DFT results

## HBr/Si(110):H, with each top-layer Si bonded to a single H, not dissociated, surface concentration 0.80E14 cm-2
rev-vdW-DF2//r2SCAN+rVV10 results
remark: not checked against measurements
adsorption energy, negative when adsorption is favourable: -0.15 eV

## MoO2Br adsorbed on Mo(111)
rev-vdW-DF2 results
remark: this method missed its lab check
surface binding energy of the adsorbate, E_b (negative if bound): -7.01 eV
formation energy referenced to solid Mo and gas-phase HBr, H₂O and H₂: -5.30 eV

## NHNH/Rh(111)
RPBE//rev-vdW-DF2 results
remark: the same calculation in rev-vdW-DF2 missed its lab check
surface binding energy of the adsorbate, E_b (negative if bound): -1.08 eV
ΔE_form (ref. NH₃(g) and H₂(g)): 2.17 eV

## CH₃CHCHC(CH₃)O/RuAl(100) (Al-terminated)
RPBE//rev-vdW-DF2 results
remark: the same calculation in rev-vdW-DF2 missed its lab check
surface binding energy of the adsorbate, E_b (negative if bound): -1.60 eV
formation energy E_f with respect to gaseous CH₄, H₂O and H₂: 4.36 eV

## C₂H₂ on Al-terminated γ-TiAl(110)
RPBE//rev-vdW-DF2 results
remark: the same calculation in rev-vdW-DF2 missed its lab check
surface binding energy of the adsorbate, E_b (negative if bound): -1.88 eV
ΔE_form (ref. CH₄(g) and H₂(g)): 2.65 eV

## cyclo[CH(SiI3)CHCHCHCH] adsorbed on Si-terminated IrSi(011) (axes b < a < c)
rev-vdW-DF2 results
remark: this method missed its lab check
surface binding energy of the adsorbate, E_b (negative if bound): -1.96 eV
ΔE_f [HI(g)/SiH₄(g)/CH₄(g)/H₂(g) reference]: 1.85 eV

## SiMe2(NMe2)2 adsorbed on amorphous SiO2 with 4.1 OH per nm², not dissociated, surface concentration 0.69E14 cm-2
RPBE-D3//r2SCAN+rVV10 results
remark: the same calculation in r2SCAN+rVV10 missed its lab check; one small patch, and a learned potential made the glass; the surface is metastable, as it has a lower form
adsorption energy, negative when adsorption is favourable: -1.29 eV

## NH₃/MgO(100) adsorption system with a bare substrate, not dissociated, surface concentration 0.71E14 cm-2
HSE06-D3//r2SCAN+rVV10 results
adsorption energy, negative when adsorption is favourable: -0.68 eV